Formula & System & Theory & Remark & Result \\
\hline
AlN(10-10) fully covered with Al-NH2 and N-H groups (one NH2 per top Al, one H per top N) & Cl atom (bonded to Al; accepting 3 H bonds from N; one of 2 alike) of intact adsorbed AlCl3, surface concentration Γ = 1.08 nm⁻² & r2SCAN+rVV10 & - & bond length Cl-Al 2.32 Å; shortest hydrogen-bond length from H to its acceptor (accepted from N) 2.36 Å; height above the adsorbate-free surface's top heavy atom 1.2 Å \\
pristine tungsten (110) substrate & Cl atom (bonded to Al, and to W of the surface; one of 2 alike) of intact adsorbed AlCl3, surface concentration Γ = 0.88 nm⁻² & r2SCAN+rVV10 & at best metastable, as a reacted form is lower & bond length Cl-Al 2.26 Å; bond length Cl-W (to the surface) 2.57 Å; height above the adsorbate-free surface's top heavy atom 2.6 Å \\